(001)-oriented monoclinic HfO2 after surface hydroxylation (7.6 × 10¹⁴ OH/cm² in bridging sites), surface O atom (bonded to Hf, and to C of the adsorbate; 0.9 Å above the adsorbate-free surface's top heavy atom) beside intact adsorbed CO2, coverage 0.95 per nm² by r²SCAN+rVV10 (remark: a bond of the surface opens) -> oxygen–hafnium bond length 2.14 angstrom, d(O–C_ads) 1.28 angstrom